First-principles data

DFT-PBEsol predicts that polar orthorhombic (Pca21) ZrO2 with La on 6.25% of the cation sites and compensating vacancies on 1.56% of the O sites ((001) film at -3% biaxial strain, one quasi-random Zr30La2O63 cell, single domain, axis 1 the long one and 3 along the polarization as counted from fluorite) (remark: not checked against measurements; functionals disagree widely) has a piezoelectric strain coefficient d33,f of a clamped thin film, normal to the film plane of -1.35 pm/V.